DFT results

Task: estimate the r2SCAN result for MgV2Ir3Sb3 (space group Cc).
Answer: occupation n_5p per Sb atom 3.7 and antimony 5p band centre (filled states only, valence band top at zero) -3.92 eV

Q: What does r2SCAN give for Ca₂NiCu₃Sn₄ (space group P-4m2, tetragonal)?
A: The occupation n_5p per Sn atom is 3.3 and the occupied Sn 5p band center relative to the Fermi level is -2.93 eV.

Task: estimate the r2SCAN result for Y₄AsPS₂ (space group P2/m, monoclinic).
Answer: occupation n_4d per Y atom 2.0, occupation n_4s per As atom 1.5, occupied As 4s band center relative to the Fermi level -11.48 eV, occupation n_4p per As atom 3.9, occupied As 4p band center relative to the Fermi level -3.28 eV and occupation n_3p per P atom 4.0

Q: What does r2SCAN give for K2Cu2MgSe4 (space group C2/m)?
A: The occupation n_3p per K atom is 6.0, the occupied K 3p band center relative to the Fermi level is -13.74 eV, the occupation n_3d per Cu atom is 9.6, the occupied Cu 3d band center relative to the Fermi level is -2.30 eV, the occupation n_4p per Se atom is 5.1 and the occupied Se 4p band center relative to the Fermi level is -2.22 eV.

Q: What does r2SCAN give for BaAgAu₄ (space group F-43m, cubic)?
A: The occupation n_5p per Ba atom is 6.0, the occupied Ba 5p band center relative to the Fermi level is -13.65 eV, the occupation n_4d per Ag atom is 9.9, the occupied Ag 4d band center relative to the Fermi level is -4.57 eV, the occupation n_5d per Au atom is 9.8 and the occupied Au 5d band center relative to the Fermi level is -4.75 eV.

Q: What does r2SCAN give for Ag₃Sn₄ (space group C2/m, monoclinic)?
A: The occupation n_4d per Ag atom is 9.8, the occupied Ag 4d band center relative to the Fermi level is -5.39 eV, the occupation n_5s per Sn atom is 1.7, the occupied Sn 5s band center relative to the Fermi level is -7.02 eV, the occupation n_5p per Sn atom is 2.6 and the occupied Sn 5p band center relative to the Fermi level is -2.98 eV.

Q: What does r2SCAN give for NbNi₁₂Sn₃ (space group P4/mmm, tetragonal)?
A: The occupation n_4d per Nb atom is 4.3, the occupied Nb 4d band center relative to the Fermi level is -3.73 eV, the occupation n_3d per Ni atom is 8.9, the occupied Ni 3d band center relative to the Fermi level is -2.10 eV, the occupation n_5s per Sn atom is 1.5 and the occupied Sn 5s band center relative to the Fermi level is -8.79 eV.

Q: What does r2SCAN give for Sr₂LaIn₃ (space group Cmmm, orthorhombic)?
A: The occupation n_5p per In atom is 2.4 and the occupied In 5p band center relative to the Fermi level is -1.35 eV.

Task: estimate the r2SCAN result for Ba₂LaMg₉ (space group R-3m, rhombohedral).
Answer: occupation n_5p per Ba atom 6.0, occupied Ba 5p band center relative to the Fermi level -13.99 eV, occupation n_5d per La atom 2.7, occupied La 5d band center relative to the Fermi level -1.10 eV, occupation n_4f per La atom 0.1 and occupied La 4f band center relative to the Fermi level -0.68 eV

Task: estimate the r2SCAN result for HoYO₂Te (space group P2₁/m, monoclinic).
Answer: occupation n_5d per Ho atom 1.4, holmium 5d band centre (filled states only, valence band top at zero) -4.06 eV, occupation n_4d per Y atom 1.4, yttrium 4d band centre (filled states only, valence band top at zero) -4.06 eV, occupation n_2p per O atom 4.9 and oxygen 2p band centre (filled states only, valence band top at zero) -4.16 eV

Task: estimate the r2SCAN result for RbAgSO₄ (space group P31c, trigonal).
Answer: occupation n_2p per O atom 4.9 and oxygen 2p band centre (filled states only, valence band top at zero) -3.42 eV

Task: estimate the r2SCAN+rVV10 result for KNaPo (space group Pnma, orthorhombic).
Answer: occupation n_3p per K atom 6.0, potassium 3p band centre (filled states only, valence band top at zero) -13.92 eV, occupation n_6p per Po atom 5.3 and polonium 6p band centre (filled states only, valence band top at zero) -0.82 eV

Task: estimate the r2SCAN result for La₁₀Ge₃P₃ (space group P-62m, hexagonal).
Answer: occupation n_5d per La atom 2.1, occupied La 5d band center relative to the Fermi level -1.74 eV, occupation n_4f per La atom 0.2, occupied La 4f band center relative to the Fermi level -1.50 eV, occupation n_4s per Ge atom 1.4 and occupied Ge 4s band center relative to the Fermi level -7.89 eV

Q: What does r2SCAN give for Mg₂Zr (space group C2/m, monoclinic)?
A: The occupation n_4d per Zr atom is 3.5 and the occupied Zr 4d band center relative to the Fermi level is -1.15 eV.

Task: estimate the r2SCAN result for Ti₄Ni₁₅Zn (space group P4/mmm, tetragonal).
Answer: occupation n_3d per Ti atom 3.0, occupied Ti 3d band center relative to the Fermi level -2.84 eV, occupation n_3d per Ni atom 8.9, occupied Ni 3d band center relative to the Fermi level -2.13 eV, occupation n_3d per Zn atom 10 and occupied Zn 3d band center relative to the Fermi level -7.22 eV

Q: What does r2SCAN give for MnCuSb2 (space group Amm2)?
A: The occupation n_3d per Mn atom is 5.6, the occupied Mn 3d band center relative to the Fermi level is -3.24 eV, the occupation n_3d per Cu atom is 9.7, the occupied Cu 3d band center relative to the Fermi level is -3.37 eV, the occupation n_5s per Sb atom is 1.8 and the occupied Sb 5s band center relative to the Fermi level is -9.41 eV.

Task: estimate the r2SCAN result for RbYP₄O₁₂ (space group P2₁/c, monoclinic).
Answer: occupation n_4p per Rb atom 6.0, rubidium 4p band centre (filled states only, valence band top at zero) -8.05 eV, occupation n_4d per Y atom 1.1, yttrium 4d band centre (filled states only, valence band top at zero) -3.39 eV, occupation n_3p per P atom 1.1 and phosphorus 3p band centre (filled states only, valence band top at zero) -5.41 eV

Q: What does r2SCAN give for La3Pd2Pt (space group Cmmm)?
A: The occupation n_5d per La atom is 2.1, the occupied La 5d band center relative to the Fermi level is -2.58 eV, the occupation n_4f per La atom is 0.2, the occupied La 4f band center relative to the Fermi level is -2.38 eV, the occupation n_4d per Pd atom is 9.3 and the occupied Pd 4d band center relative to the Fermi level is -3.24 eV.

Task: estimate the r2SCAN result for CuZn₃Ga (space group Cmcm, orthorhombic).
Answer: occupation n_4p per Ga atom 3.3 and occupied Ga 4p band center relative to the Fermi level -3.94 eV

Q: What does r2SCAN+rVV10 give for C₁₀H₁₂N₂OS₂ (space group P-1, triclinic)?
A: The occupation n_2p per C atom is 2.8, the carbon 2p band centre (filled states only, valence band top at zero) is -5.50 eV, the occupation n_1s per H atom is 0.6, the hydrogen 1s band centre (filled states only, valence band top at zero) is -6.17 eV, the occupation n_2p per O atom is 4.1 and the oxygen 2p band centre (filled states only, valence band top at zero) is -5.16 eV.

Task: estimate the r2SCAN result for MgCr₂HfS₆ (space group R3, rhombohedral).
Answer: occupation n_3d per Cr atom 4.7, chromium 3d band centre (filled states only, valence band top at zero) -2.19 eV, occupation n_5d per Hf atom 2.5, occupation n_3p per S atom 4.8 and sulfur 3p band centre (filled states only, valence band top at zero) -2.65 eV

Task: estimate the r2SCAN+U result for FeTi(PO4)2 (space group P21/m).
Answer: occupation n_2p per O atom 5.0 and oxygen 2p band centre (filled states only, valence band top at zero) -4.77 eV

Q: What does r2SCAN+U give for RbCoF₃ (space group Pm-3m, cubic)?
A: The occupation n_4p per Rb atom is 6.0, the rubidium 4p band centre (filled states only, valence band top at zero) is -8.54 eV, the occupation n_3d per Co atom is 7.1, the cobalt 3d band centre (filled states only, valence band top at zero) is -2.16 eV, the occupation n_2p per F atom is 5.8 and the fluorine 2p band centre (filled states only, valence band top at zero) is -3.43 eV.

Task: estimate the r2SCAN result for Ba2Ga3Al5 (space group P-4m2).
Answer: occupation n_5p per Ba atom 5.9, occupied Ba 5p band center relative to the Fermi level -13.69 eV, occupation n_4s per Ga atom 1.1, occupied Ga 4s band center relative to the Fermi level -6.57 eV, occupation n_4p per Ga atom 2.4 and occupied Ga 4p band center relative to the Fermi level -3.08 eV